- RuPdInGa (space group Pmmm): BEEF-vdW DOS near EF (about ±0.2 eV) 0.422 states/eV per atom, Fermi-surface average of vF 5.191 10⁵ m/s, direction-averaged ωp 4.730 eV, orientation-averaged ρλ product 13.93 10⁻¹⁶ Ω m²
- Ca₂CdIBr₅ (space group Cm), ε_[010] = +1.2%, uniaxial: rVV10 calculated Eg^dir 2.508 eV
- Sr2Cu2HgO2Se2 (space group I4/mmm): r2SCAN meta-GGA formation energy from the elements -1.3 eV atom⁻¹
- AgB (space group P-3m1): DFT (PBEsol) resistivity–mean free path product in the basal plane 6.749 10⁻¹⁶ Ω m², c-axis resistivity–mean free path product 11.28 10⁻¹⁶ Ω m²
- LiAlS2 (space group P-3m1): DFT (PBEsol) θD^el 539.2 K
- K₂In₂PbSn (space group P4mm): HSE06 hybrid DFT mean atomic volume 35 Å^3/atom
- ordered YSi₀.₅Ge₀.₅ (space group Amm2): HSE06 hybrid DFT calculated band gap 0.0 eV
- Y₂CuTe (space group R3m), fixed Y₂PdTe cell: r2SCAN meta-GGA average nearest-neighbor distance ⟨dNN⟩ 2.941 Å, average distance from the Cu site to its 6 nearest neighbors 2.866 Å
- ZrGaIn2 (space group I4/mmm): HSE06 hybrid DFT formation energy from the elements -0.4 eV atom⁻¹
- ZnIn₂Se₄ (space group P-42m): DFT-LDA electron effective mass 0.11 m₀
- ScTiAl₆ (space group Fm-3m): TM mean atomic volume 16 Å^3/atom
- CsGaBr₃ (space group C2/m): r²SCAN+D3(BJ) calculated band gap 3.4 eV
- VPd₃Cu₂ (space group P4/mmm): PET-MAD-S 1.6 (machine-learned potential) lowest zone-center optical phonon frequency (negative if imaginary) 84.02 cm⁻¹
- Ti2CuPdGa2 (space group P-6m2): HSE06 hybrid DFT (remark: doubtful: it includes the strain energy of another functional's geometry) formation energy from the elements -0.5 eV atom⁻¹
- YFe₂GeSi (space group I4mm): DFT (PBEsol) (remark: without LO-TO splitting) highest phonon wavenumber at q = 0 (without LO–TO splitting) 432 cm⁻¹
- TaNbAsP (space group Pc): SOGGA lowest zone-center optical phonon frequency (negative if imaginary) 116.5 cm⁻¹